First-principles data

MACE-MPA-0 (machine-learned potential) gives InSb2Zn2 (space group P-3m1, No. 164) a lowest zone-center optical phonon frequency (negative if imaginary) of 37.31 1/cm.
SevenNet-l3i5 (machine-learned potential) gives fluorite-type nickel disilicide (under biaxial strain of +1.5% in the (001) plane) a lowest zone-center optical phonon frequency (negative if imaginary) of 256.9 1/cm.
DFT (PBEsol) gives AlB3NP3 (space group Amm2, No. 38) a lowest zone-center optical phonon frequency (negative if imaginary) of 160.1 1/cm.
DFT (PBEsol) gives lanthanum disilicate (space group P2_1, No. 4) a lowest zone-center optical phonon frequency (negative if imaginary) of 42.09 1/cm, an ε∞ (isotropic average) of 4.353 and a directionally averaged long-wavelength refractive index of 2.086. In experiments on La2Si2O7 (phase not stated), the refractive index is 1.752 (at 589 nm, least principal value).
MACE-MPA-0 (machine-learned potential) predicts that MgPb3SnTe5 (space group R3m, No. 160) has a lowest zone-center optical phonon frequency (negative if imaginary) of 29.03 1/cm.
Stillinger-Weber (force field) predicts that S2Te5Zn7 (space group R3m, No. 160) has a lowest zone-center optical phonon frequency (negative if imaginary) of 29.08 1/cm.
DFT (PBEsol) predicts that AlMg2Y (space group Fm-3m, No. 225) has a lowest zone-center optical phonon frequency (negative if imaginary) of 162.8 1/cm.
PET-OMAD-S (machine-learned potential) predicts that InPPd2Zr2 (space group I-42d, No. 122) has a lowest zone-center optical phonon frequency (negative if imaginary) of 77.65 1/cm.
PET-OMat-S (machine-learned potential) predicts that GaRu8 (space group I4/mmm, No. 139) has a lowest zone-center optical phonon frequency (negative if imaginary) of 122.5 1/cm.
DFT (r2SCAN) predicts that Ba4CoCuSi6 (space group Fmm2, No. 42) (remark: doubtful: the result may have an error that comes from the set-up or the analysis) has a lowest zone-center optical phonon frequency (negative if imaginary) of -165.7 1/cm.
hybrid DFT (HSE06) predicts that CoGaRuV (space group F-43m, No. 216) has a lowest zone-center optical phonon frequency (negative if imaginary) of 209.6 1/cm.
DFT (r2SCAN) predicts that AgC5N6H3 (space group P2_1/c, No. 14) (+2.4% axial strain in the [001] direction) has a lowest zone-center optical phonon frequency (negative if imaginary) of 18.38 1/cm, an ε∞ (isotropic average) of 3.488 and a directionally averaged long-wavelength refractive index of 1.868.
DFT (PBEsol) predicts that GaLuO3 (space group Pm-3m, No. 221) has a lowest zone-center optical phonon frequency (negative if imaginary) of -171.1 1/cm, an ε∞ (isotropic average) of 5.017, a directionally averaged long-wavelength refractive index of 2.240 and a linear birefringence (e-ray index minus o-ray index) of 0.000.
DFT (PBEsol) gives CsKPRb (space group P6_3mc, No. 186) a lowest zone-center optical phonon frequency (negative if imaginary) of 25.84 1/cm.
hybrid DFT (HSE06) predicts that MgCo2B2 (space group I4/mmm) has a lowest zone-center optical phonon frequency (negative if imaginary) of 244.8 1/cm.
Stillinger-Weber (force field) gives Cd3S2Te2Zn (space group R3m, No. 160) a lowest zone-center optical phonon frequency (negative if imaginary) of 43.99 1/cm.
SevenNet-l3i5 (machine-learned potential) predicts that Al2HfNi4Sc (space group P-6m2, No. 187) has a lowest zone-center optical phonon frequency (negative if imaginary) of 98.80 1/cm.
SevenNet-l3i5 (machine-learned potential) gives Cr3Nb7 (space group C2/m, No. 12) (remark: doubtful: it relaxed to a cell whose proportions differ from the given one's by over 8%) a lowest zone-center optical phonon frequency (negative if imaginary) of 75.93 1/cm.
DFT (PBEsol) predicts that GeScSi (space group Cmcm, No. 63) has a lowest zone-center optical phonon frequency (negative if imaginary) of 44.00 1/cm.
PET-MAD-S 1.6 (machine-learned potential) gives BaSbSr (space group I4/mmm, No. 139) a lowest zone-center optical phonon frequency (negative if imaginary) of 51.41 1/cm.
MACE-MPA-0 (machine-learned potential) predicts that NaO2Ta (space group P6_3/mmc, No. 194) has a lowest zone-center optical phonon frequency (negative if imaginary) of 63.89 1/cm.
hybrid DFT (HSE06) gives Au2CuGa (space group P4/mmm, No. 123) a lowest zone-center optical phonon frequency (negative if imaginary) of 35.03 1/cm.
MACE-MPA-0 (machine-learned potential) gives Hg2Mg2STe3 (space group Pmmm, No. 47) a lowest zone-center optical phonon frequency (negative if imaginary) of -56.23 1/cm.
hybrid DFT (HSE06) gives TlY3 (space group Pm-3m, No. 221) (under biaxial strain of -1.5% in the (111) plane) a lowest zone-center optical phonon frequency (negative if imaginary) of 78.10 1/cm.